Simulation summary

We ran PBEsol on neutral rhodium on the vanadium site (next to 8 V) in V8Rh [I4/mmm, #139] (27-atom supercell) and found that its density of states within about 0.4 eV of the Fermi energy is 0.970 states/eV per atom.
When the neutral oxygen vacancy in BaIrSbO6 [P312, #149] (27-site supercell, all Δμ = 0 relative to the elemental phases) is calculated with BLYP (remark: doubtful: it includes the strain energy of another functional's geometry), the E_form is 2.2 eV.